Computed values

short-circuited W(110)/Hf₀.₅Zr₀.₅O₂(001)/W(110) capacitor with a polar Pca2_1 film, 8 cation planes thick, ordered alloy, bcc W strained to fit the film, abrupt single-domain model, polarization counted from cubic fluorite, with 1/2 N added for each outermost cation at its top interface, at the top electrode
functional: TASK on r2SCAN+rVV10 geometries
remark: the same calculation in r2SCAN+rVV10 missed its lab check; includes any change in the interface's bonding
change in the electron barrier on polarization switching (pointing away from the electrode minus toward it): -0.03 eV

short-circuited TaC(111)/HfO₂(001)/TaC(111) capacitor with a polar Pca2_1 film and Ta-terminated electrodes, 8 cation layers thick, TaC (NaCl structure) strained to the film's in-plane lattice, single-domain state, abrupt interfaces, polarization zero at cubic fluorite
functional: PBEsol on r2SCAN+rVV10 geometries
remark: the same calculation in r2SCAN+rVV10 missed its lab check; includes any change in the interface's bonding
change in the electron barrier on polarization switching (pointing away from the electrode minus toward it): -0.57 eV